Simulation summary

Calculations on the reaction MoO2Cl2* + Si* → MoO2Cl* + SiCl* on Mo(321) with r2SCAN+rVV10//rev-vdW-DF2 (remark: this method puts whole depositions too far uphill) yield a ΔrE for separately adsorbed species of 0.86 eV.
With rev-vdW-DF2//r2SCAN+rVV10, we obtain for the reaction C5H5* → C5H4* + H* (ligand's decomposition on a metal; following CpH → C5H5* + H) on bare Ru(0001) (1.01 nm² cell) (remark: not checked against measurements) a reaction energy of 0.34 eV.
Calculations on the conversion of adsorbed CHCHCHCHCH and adsorbed oxygen into adsorbed CHCHCHCHC and adsorbed OH on Co(0001) with RPBE//rev-vdW-DF2 (remark: not checked against measurements) yield a ΔrE for separately adsorbed species of 0.07 eV.
Calculations on the reaction N-H* + Ru(EtCp)2 → N-Ru(EtCp)* + EtCpH (Ru(EtCp)2 = bis(ethylcyclopentadienyl)ruthenium) on amorphous Si3N4 with 4.3 NH2 and 4.3 NH per nm² (1.16 nm² cell) with rev-vdW-DF2//r2SCAN+rVV10 (remark: not checked against measurements; its edge-sharing tetrahedra may be unusually reactive; one patch of a glass that a learned potential made; the slab has a lower form) yield an adsorbed-product state energy with respect to the isolated reactants of 1.11 eV, an overall reaction energy, separated reactants to separated products of 1.67 eV and a desorption energy of the gaseous by-product of 0.56 eV.
Calculations on the reaction [C6H5N]H* + HfCl4 → [C6H5N]HfCl3* + HCl at a full inhibitor layer of aniline (bound by aniline → C6H6N* + H*; 1.4 per nm²) on dehydrated amorphous SiO2 with 1.4 free OH groups per nm² and strained, exposed Si atoms (1.45 nm² cell) with rev-vdW-DF2//r2SCAN+rVV10 (remark: not checked against measurements; one patch of a glass that a learned potential made; the slab has a lower form) yield an overall reaction energy, separated reactants to separated products of 0.33 eV.
Calculations on the etch step (*Si)SiBr3 → *SiBr + SiBr2(g) (SiBr2 leaving) on Si(111):H with one H per top Si (1.15 nm² cell) with HSE06-D3(BJ)//r2SCAN+rVV10 (remark: not checked against measurements) yield a reaction energy excluding product desorption of 1.49 eV.
With r2SCAN+rVV10, we obtain for the etch step *WF4 + *F → WF5(g) (the W is an adatom, and takes F from the terrace) on W(110) + 8.0 F nm⁻² (terrace) (1.13 nm² cell) (remark: not checked against measurements) a reaction energy excluding product desorption of 0.63 eV.
Calculations on Al(CH3)2Cl* + ScI3* → Al(CH3)2ClI* + ScI2* on Al3Sc(111) (Al/Sc termination) with optB88-vdW//rev-vdW-DF2 (remark: this method puts whole depositions too far uphill) yield a ΔrE for separately adsorbed species of 1.03 eV.